Calculated properties

CdI2-type tin diselenide was studied in hybrid DFT (HSE06), where its computed largest energy gap near the Fermi level equals 1.109 eV and its computed HOMO-LUMO gap equals 1.109 eV. In the lab, it shows a band gap of 1.02 eV.
Within HSEsol, a neutral Br-on-As antisite in Sr3AsBr3 (Pm-3m) (28-atom cell) is found to have a computed largest energy gap near the Fermi level of 2.437 eV and a computed HOMO-LUMO gap of 0.000 eV.
The neutral point defect Heᵢ in Si₆Ge₅C (Cm) (simulation box of 36 atoms) was studied in TPSS, where its computed largest energy gap near the Fermi level equals 0.244 eV and its computed HOMO-LUMO gap equals 0.244 eV.
Within r2SCAN+rVV10, Na substituting for Ag in AgI (F-43m) (1 in 16) is found to have a computed largest energy gap near the Fermi level of 1.851 eV and a computed HOMO-LUMO gap of 1.851 eV. Experimentally, undoped AgI (zincblende, F-43m) has a band gap of 2.8 eV.